First-principles data

Compound & Symmetry & Method & Difference between the direct and fundamental band gaps (HSE06+SOC) [eV] & E$_g$(HSE06) − E$_g$(HSE06+SOC) [eV] \\
\hline
CaAl2Si2-type BaCd2As2 & P-3m1 & HSE06 with spin-orbit coupling & 0.00 & 0.11 \\
Ca3Al2P4 & C2/c & HSE06 with spin-orbit coupling & 0.00 & 0.00 \\
wurtzite-kesterite Ag$_2$S$_4$SiZn & - & HSE06 with spin-orbit coupling & 0.11 & 0.01 \\
AgBiO$_2$ & #11 & HSE06 with spin-orbit coupling & 0.62 & 0.08 \\
As$_3$SbSi$_2$Zn$_2$ & #5 & HSE06 with spin-orbit coupling & 0.00 & 0.10 \\
corundum-type dititanium trioxide & - & HSE06 with spin-orbit coupling & 0.09 & 0.02 \\
CaLaAlO4 & I4mm & HSE06 with spin-orbit coupling & 0.39 & 0.00 \\
AgCuGaInTe$_4$ & #82 & HSE06 with spin-orbit coupling & 0.00 & 0.24 \\
As$_3$Ga$_4$Sb & #215 & HSE06 with spin-orbit coupling & 0.00 & 0.16 \\
Cd$_2$Hg$_2$Se$_5$Zn & #119 & HSE06 with spin-orbit coupling & 0.00 & 0.12 \\
AgBiTe2 & R-3m & HSE06 with spin-orbit coupling & 0.37 & 0.15 \\
B$_2$Ba$_2$ClLuO$_6$ & #11 & HSE06 with spin-orbit coupling & 0.11 & 0.00 \\
BaGa$_2$I$_6$ & #84 & HSE06 with spin-orbit coupling & 0.05 & 0.11 \\
CdHg$_2$Te$_3$ & #9 & HSE06 with spin-orbit coupling & 0.00 & 0.30 \\
Cu$_2$GeHgSe$_2$Te$_2$ & #5 & HSE06 with spin-orbit coupling & 0.01 & 0.12 \\
Mg2Si & Fm-3m & HSE06 with spin-orbit coupling & 1.98 & 0.01 \\
Pt$_3$Sb$_4$Zr$_3$ & #220 & HSE06 with spin-orbit coupling & 0.24 & 0.07 \\
InS$_3$Si & #162 & HSE06 with spin-orbit coupling & 0.82 & 0.00 \\
As$_2$BaZn$_2$ & #164 & HSE06 with spin-orbit coupling & 0.09 & 0.11 \\
BaAlO(BO3) & P21/c & HSE06 with spin-orbit coupling & 0.25 & 0.01 \\
AgCuCdSiSe4 & I-4 & HSE06 with spin-orbit coupling & 0.00 & 0.08 \\
InS$_3$Sc & #141 & HSE06 with spin-orbit coupling & 0.00 & 0.02 \\
CsBSe3 & P21/c & HSE06 with spin-orbit coupling & 0.12 & 0.01 \\
HfPbSe$_4$Tl$_2$ & #15 & HSE06 with spin-orbit coupling & 1.06 & 0.28 \\